Computed values

Neutral interstitial tellurium in AgMnInTe3 in #1 (supercell of 36 atoms) was studied in r²SCAN, where its theoretical largest gap near E_F equals 0.792 eV and its theoretical occupied-unoccupied gap equals 0.792 eV.
LiCaN in P42/mmc was studied in r²SCAN, where its theoretical largest gap near E_F equals 1.520 eV and its theoretical occupied-unoccupied gap equals 1.520 eV.
Within GW (G0W0 from PBEsol), sinoite (disilicon dinitride oxide) is found to have a theoretical largest gap near E_F of 6.987 eV and a theoretical occupied-unoccupied gap of 6.987 eV.
Neutral lithium at an interstitial site in NaAg2AlF6 in #148 (supercell of 30 atoms) was studied in HSE (remark: doubtful), where its theoretical largest gap near E_F equals 3.635 eV.